Simulation summary

Crystal & Space group & Case & Functional & Result \\
\hline
tetragonal BaLa$_2$Te$_5$Zn & I4/mcm & (112) face & DFT (r2SCAN) & surface energy 0.4 J/m2 \\
orthorhombic B$_6$Re$_5$ & Cmmm & - & DFT (r2SCAN) & density 15.59 g/cm³; energy above competing phases 386 meV/atom; cohesive energy 6.81 eV/atom; states at Fermi level 0.55 per eV per atom \\